- rutile TiO$_2$ in P4$_2$/mnm, Fe$_{Ti}$, charge +2, spin 2, about Cs symmetry, nucleus: Ti with 6 O at 1.86 to 2.08 Å, 2.98 Å from the atom with the most spin: r2SCAN on HSE06 geometries (remark: hardly checked against measurements for such a metal; in a test radical the isotropic part was over 25% off the all-electron value) isotropic HFCC of titanium-47 -2.25 MHz, dipolar hyperfine constant T for ⁴⁷Ti (A∥ = a$_{iso}$ + 2T) -0.48 MHz
- antiferrodistortive SrTiO$_3$, V$_{O}$–V$_{Ti}$ pair, charge -1, spin 1/2, on the O site with 4 Sr and 2 Ti at a mean 2.49 Å, about C1 symmetry, nucleus: Ti with 6 O at 1.85 to 2.08 Å, 3.94 Å from the atom with the most spin: HSE06 (remark: this charge is never the stable one; some of the distortion may be the host's own) isotropic HFCC of titanium-47 0.72 MHz, dipolar hyperfine constant T for ⁴⁷Ti (A∥ = a$_{iso}$ + 2T) -0.13 MHz, nuclear quadrupole coupling constant C$_Q$ of ⁴⁷Ti 6.74 MHz, quadrupolar asymmetry parameter η$_Q$ 0.71, integrated spin magnetization in the atom's Voronoi volume -0.004 electrons, d contribution to the site's PAW-sphere spin magnetisation -0.005 electrons
- 4H-SiC, Ti$_{i}$, 4H polytype, charge 0, spin 1, about Cs symmetry, nucleus: Ti with 6 C at 2.13 to 2.36 Å and 6 Si at 2.20 to 2.46 Å, part of the defect and with the most spin: DD-PBE0 on HSE06 geometries (remark: transition-metal guests' couplings missed their lab check; the ground state is unsure; much of the isotropic part may be the PAW potential's error; the orbital term is left out, and may be large) isotropic HFCC of titanium-47 16.2 MHz
- monoclinic HfO$_2$ in P2$_1$/c, Ti$_{Hf}$, charge -2, spin 1, about C1 symmetry, nucleus: Ti with 7 O at 2.14 to 2.34 Å, part of the defect and with the most spin: DD-PBE0 on HSE06 geometries (remark: transition-metal guests' couplings missed their lab check; much of the isotropic part may be the PAW potential's error; the orbital term is left out, and may be large) isotropic HFCC of titanium-47 39.3 MHz